In2PtAg (P4/mmm) | PBEsol | lowest zone-center optical phonon frequency (negative if imaginary): 64.80 cm-1
indium orthotantalate (InTaO₄) (Cmmm, no. 65), +1% uniaxial strain along [100] | r2SCAN | lowest zone-center optical phonon frequency (negative if imaginary): 50.11 cm-1 | isotropic average of the lattice thermal conductivity tensor at 300 K: 16.12 W m-1 K-1 | directionally averaged lattice thermal conductivity at 300 K without isotope scattering: 16.14 W m-1 K-1